First-principles data

| Compound | Symmetry | Case | Method | Density of states within about 0.2 eV of the Fermi level [states/eV per atom] | Mean Fermi velocity [10⁵ m/s] |
|---|---|---|---|---|---|
| NbS | P6̄m2, hexagonal | (0001)-plane biaxial strain: +0.75% | WC | 0.639 | 5.504 |